Calculated properties

According to r2SCAN ΔSCF on r2SCAN+rVV10 geometries, an O atom (bonded to C, and to Hf of the surface; O-C 1.17 Å, O-surface Hf 2.45 Å; one of 2 alike) of intact adsorbed dicobalt hexacarbonyl tert-butylacetylene on HfO₂(1̄11) (monoclinic, clean surface) (areal coverage of 0.76 per square nanometer) (remark: its lab check passed, but had no case like this; at best metastable, as a reacted form is lower; less sure, as electrons probably drifted into a level that the hole pulls down) has an O 1s binding energy (referenced to the vacuum level of the adsorbate-free surface, calibrated to one measured line) of 538.51 eV, an O 1s binding energy shift relative to the substrate peak of 3.02 eV and a final-state term of ΔEB(O 1s) relative to the substrate peak of 0.55 eV. According to PBEsol ΔSCF on r2SCAN+rVV10 geometries, a surface O atom (bonded to 3 Al; 2.8 Å below the adsorbate-free surface's top heavy atom) beside intact adsorbed pyridine on bare a-Al₂O₃ surface (areal coverage of 0.90 per square nanometer) (remark: one small patch, and a learned potential made the glass; a bond of the surface opens) has an O 1s binding energy (referenced to the vacuum level of the adsorbate-free surface, calibrated to one measured line) of 536.47 eV and an O 1s binding energy shift relative to the substrate peak of -0.42 eV.